With r²SCAN, we obtain for an O atom (bonded to 2 In and 2 Ga; 3.41 Å from the defect) at an O vacancy (charge +2; the missing O was bonded to 2 In and 1 Zn; nearest metals Zn at 2.1 Å, In at 2.2 Å, In at 2.4 Å, Ga at 3.1 Å and Ga at 3.4 Å) in amorphous InGaZnO4 (remark: not checked against measurements; a learned potential made the glass; without the cell's charged background, about 0.2 eV higher per unit of positive charge; with the core hole its sign may differ) an O 1s binding energy shift without final-state effects, relative to the O average in the defect-free film of 0.01 eV and an O 1s binding energy shift in the initial-state approximation, relative to the same atom without the defect of 0.18 eV.

Calculations on C in place of one W atom 3.1 Å below the W(100) surface (C relaxes off the site) with BEEF-vdW on rescaled rev-vdW-DF2 geometries (remark: the same calculation in rev-vdW-DF2 missed its lab check on pure metals) yield a formation energy of substitutional C at the W site with respect to CH₄(g) − 2 H₂(g) and W(s) of 4.30 eV and an energy of the impurity at this site relative to the same kind of site 4.6 Å deep (negative means more stable here) of -0.03 eV.

Calculations on an O vacancy with added SH near the interface of amorphous Al₂O₃ on amorphous InGaZnO₄ (0.2 Å into the amorphous InGaZnO4 from interface 1) with TASK (remark: one site in one model; the passivant doesn't stay bonded at the defect; the same calculation in HSE06 missed its lab check) yield a +3/+1 CTL referenced to the VBM of amorphous InGaZnO₄ of 1.16 eV.

Calculations on the CH₂NC(CH₃)NC* + O* → CHNC(CH₃)NC* + OH* step on the (111) surface of Ir with RPBE//rev-vdW-DF2 yield an Ea relative to separately adsorbed reactants of 1.05 eV.

Calculations on the gas-phase reaction Al(CH3CH(CH2)CH3)2(EtCp) → Al(CH3CH(CH2)CH3)(EtCp)(CH3) + CH3CHCH2 with ωB97M(2)//PBE0-D3(BJ) (remark: the same calculation in ωB97M-V missed its lab check on main-group barriers; a bond opens before this saddle, over an unknown barrier) yield an activation enthalpy at 298 K (one step) of 187.3 kJ/mol.

With LDA, we obtain for tetragonal (P42/nmc) Hf0.5Zr0.5O2 with Co on 6.25% of the cation sites and compensating vacancies on 3.12% of the O sites (stress-free, one quasi-random Hf15Zr15Co2O62 cell) (remark: not checked against measurements) a theoretical E_gap (counting any defect levels) of 0.6 eV.

With HSE06-D3(BJ)//r2SCAN+rVV10, we obtain for the etch step (*Si)2(*SiH)SiH + F2(g) → (*Si)(*SiH)SiHF + *SiF (F2 breaking the Si-Si back bond; biaxially strained by +2%) on Si(100)(2×1) with two H atoms per dimer (one on each Si) (1.23 nm² cell) (remark: not checked against measurements) a reaction energy from separated reactants to product of -6.86 eV.

Calculations on a surface O atom (bonded to 3 Hf, and to Hf of the adsorbate; 1.3 Å below the adsorbate-free surface's top heavy atom) beside intact adsorbed HfF4 on hydroxylated monoclinic HfO₂ (1̄11) facet with 2.3 terminal OH and 2.3 μ-OH groups per nm² (coverage 0.76 per nm²) with r2SCAN on r2SCAN+rVV10 geometries yield a Bader atomic charge q(O) in the electronic ground state of -1.36 e and a Bader charge of O with the core hole (hole charge included) of -0.82 e.

Calculations on atomic H adsorbed on clean Cu(110) (coverage 0.93 per nm²) with r2SCAN+rVV10 (remark: this method missed its lab check) yield an electronic adsorption energy ΔE_ads, exothermic negative of -2.65 eV and an energy of adsorption from half an isolated H₂ molecule of -0.31 eV.

Calculations on an O–F defect pair (Oᵢ–Fᵢ) in 4H-CSi (4H polytype, charge -1, Cs symmetry) with HSE06 at r2SCAN's lattice yield an O-C bond distance at the defect site of 1.418 Å and a minimum F-Si bond distance at the defect site of 1.853 Å.

Calculations on B1-phase AlN with Ca occupying 33.3% and Ta occupying 16.7% of cation sites (stress-free, one quasi-random Al24Ca16Ta8N48 cell) with r²SCAN (remark: not checked against measurements) yield an a lattice parameter of 4.501 Å.

Calculations on InAs (F-43m) with Zn on 3.12% of the In sites (5.6×10²⁰ cm⁻³) (periodic array of neutral dopants, at the undoped r2SCAN+rVV10 lattice, no spin-orbit coupling) with TASK on r2SCAN geometries (remark: not checked against measurements) yield a v_doped/v_undoped (band velocity at the Fermi surface, supercell folding corrected) of 0.99, a band-unfolding weight on the Fermi surface of 98 %, a fraction of the band's weight on zinc at the Fermi surface of 1.6 % and a projected weight of the undoped band on the atom to be replaced, at the Fermi surface of 0.8 %.